{"compound": "Si(110), with one H on each top Si atom, after replacing 2.4 H per nm² by Br", "system": "reaction H(surface) + HBr(g) → Br(surface) + H2(g), 1.25 nm² cell", "method": "HSE06//r2SCAN+rVV10", "remark": "r2SCAN+rVV10 missed its lab check on metals", "average reaction energy from zero to this coverage [eV]": -0.64, "average reaction energy from 0.8 per nm² to this coverage [eV]": -0.64}
{"compound": "NiAl(110) surface carrying 17.3 adsorbed fluorine atoms per nm², with no adsorbates beforehand", "system": "reaction F(g) → F(surface), 0.92 nm² supercell", "method": "r2SCAN+rVV10", "remark": "this method missed its lab check; a rebuilt layer, which a real surface needn't reach", "average reaction energy from zero to this coverage [eV]": -5.32}
{"compound": "initially clean Ge(100)-p(2×2) with buckled dimers after adsorption of 3.1 Br atoms per nm²", "system": "reaction 1/2 Br2(g) → Br(surface), 1.28 nm² supercell", "method": "r2SCAN+rVV10", "remark": "this method missed its lab check on metals", "average reaction energy from zero to this coverage [eV]": -2.01, "average reaction energy from 1.6 per nm² to this coverage [eV]": -2.01}
{"compound": "Si0.5Ge0.5(100)-(2×1) with one H per dimer atom, after substituting I for 1.6 H per nm²", "system": "reaction H(surface) + HI(g) → I(surface) + H2(g), 1.23 nm² supercell", "method": "r2SCAN+rVV10", "remark": "this method missed its lab check on metals; one random arrangement of the alloy", "average reaction energy from zero to this coverage [eV]": -1.00, "average reaction energy from 0.8 per nm² to this coverage [eV]": -1.00}